| crystal | space group | system | theory | remark | result |
|---|---|---|---|---|---|
| Si | Fd-3m | O on Si's site at the Lomer edge dislocation, Burgers vector 1/2⟨110⟩, line along ⟨110⟩, glide plane (001), core structure: 5/7 ring, one defect per 15.4 Å of line | HSE06 on r2SCAN geometries | the same calculation in r2SCAN missed its lab check; the crystal between the cell's cores is strongly sheared | dislocation binding energy of the defect with charge 0, positive if attractive 1.71 eV |
| RhAl | Pm-3m | randomly placed Mg atoms on Al sites, 6.1 per 100 lattice sites, or 12% of the Al sites | GGA-PBEsol | - | r.m.s. atomic displacement √⟨u²⟩ relative to the lattice sites 0.04 angstrom; max. principal strain vs. ideal crystal of equal volume, any cell, ±2 % points 0.1 % |
| substitutional Mn atom in the top layer of Cu(100) | - | - | BEEF-vdW on rescaled rev-vdW-DF2 geometries | the same calculation in rev-vdW-DF2 missed its lab check on pure metals | ΔE_subst with atomic Mn(g) as source and Cu(s) as sink -2.89 eV; E_seg (vs. equivalent site 5.4 Å deep, negative when this site is preferred) 0.11 eV |
| hydrogen loss from adsorbed HN(CH3)2 (HN(CH3)2* → N(CH3)2* + H*) on the Mo/Si-terminated (110) slab of tetragonal MoSi2 | - | - | harmonic transition-state theory on optB88-vdW//rev-vdW-DF2 | the same calculation in rev-vdW-DF2 missed its lab check on barriers | log10 of the forward rate coefficient in s⁻¹ at 200 °C 1.1; log10 of the forward rate coefficient in s⁻¹ at 300 °C 3.3; log10 of the forward rate coefficient in s⁻¹ at 400 °C 4.9; 300 °C reverse rate constant per site at unit coverages, log10(k/s⁻¹) 2.9; base-10 logarithm of the reactive sticking coefficient at 300 °C -2.3 |
| NbAl3 | I4/mmm | Cl migration by the interstitial mechanism, in the slowest direction, along [001] | r2SCAN + harmonic transition-state theory | not checked against measurements; most of the impurity would be trapped at vacancies, so a measured diffusivity would be lower | log10 diffusivity (m²/s, T = 100 °C) -21.8; log10 diffusivity (m²/s, T = 400 °C) -15.1; log10 diffusivity (m²/s, T = 800 °C) -12.0; diffusion activation energy Q (from the slope of the Arrhenius plot at 400 °C) 1.11 eV; log₁₀ of the diffusivity prefactor in m²/s at 400 °C -6.8 |
| the reaction SiHOC(CH3)(CHC(CH3)(O))* → SiOC(CH3)(CHC(CH3)(O))* + H* on Rh(100) | - | - | r2SCAN+rVV10//rev-vdW-DF2 | the same calculation in rev-vdW-DF2 missed its lab check; the path may rise further; only an estimate, as no saddle converged | transition-state energy relative to the adsorbed reactant 0.72 eV |
| a shorted capacitor of tetragonal (P4mm) KNbO3 (001) between Ir-ended IrAl(001) electrodes | - | 16 cation planes thick, ending in NbO2 below and KO above, CsCl-type IrAl strained to fit the film, abrupt single-domain model, polarized toward the top interface | PBEsol on r2SCAN+rVV10 geometries | not checked against measurements; the electrode is strained by up to 6.1%; sensitive to the k-mesh; carriers spilled into the film in r2SCAN+rVV10, so barriers and fields reflect a pinned band edge, not the interface | normal component of the electric field within the film (negative if directed against the polarisation) -1.2 MV/cm |
| hydroxylated α-cristobalite SiO2(101) (single silanols, 4.9 OH/nm²) | - | band of the O-H stretch of hydrogen-bonded OH bonded to Si (the higher in wavenumber of 2 such; one mode per cell) at the reacting site after the step Hf-O-H* + ZnEt2 → Hf-O-ZnEt* + C2H6 (earlier: HfCl4 binds at O-H and loses Cl as HCl, then H2O replaces the grafted group's Cl with OH, releasing HCl (three times)), simulation cell of 1.6 nm² | GGA-PBEsol | such values missed their lab check in r2SCAN+rVV10; another conformer than in r2SCAN+rVV10; the product may have lower forms | harm. freq. 3106 cm⁻¹ |
| interstitial O in a TiN(001)/a-Al2O3/TiN(001) stack | - | within the electrode, d = 2.1 Å from interface 1, 8.6×10¹³ cm^-2 | GGA-PBEsol | one site in one model; the defect moves or rebonds away from this site; includes a wider rearrangement of the stack; not checked against measurements | formation energy at the Fermi energy of the electrode, using the O2 molecule as the chemical potential reference -0.29 eV |
| gaseous Pt(C2Me2)(CO)2 | - | name: (2-butyne)dicarbonylplatinum | ωB97M-V without VV10//ωB97X-D3(BJ) | - | μ_tot 1.64 D |
| (2×1)-reconstructed Si0.5Ge0.5(100) surface with every dimer atom capped by a single Cl | - | one impact of a neutral 35 eV Ar atom, at normal incidence onto a 0 K slab, aimed 0.1 Å from the highest Si, flight line 0.64 Å from Cl (height 1.9 Å above the top) and 0.10 Å from Si (at the top) | r2SCAN molecular dynamics | not checked against measurements; the slab is thin for this impact; one trajectory, not a mean | KE of reflected Ar 1.75 eV; Ar energy retention on reflection 5.0 %; Ar reflection angle (from the surface normal) 6 degrees; scattering angle of reflected Ar relative to the incident direction 174 degrees |
| one Co adatom on strained Ir(111) (εxx = εyy = +3%) | - | - | transition-state theory on PBEsol with r2SCAN+rVV10's prefactor | not checked against measurements | single-path hopping rate in the most favourable direction at 25 °C 200000 s⁻¹; single-path hopping rate in the most favourable direction at 100 °C 5.5e+06 s⁻¹; single-path hopping rate in the most favourable direction at 250 °C 2.4e+08 s⁻¹; single-path hopping rate in the most favourable direction at 400 °C 2e+09 s⁻¹ |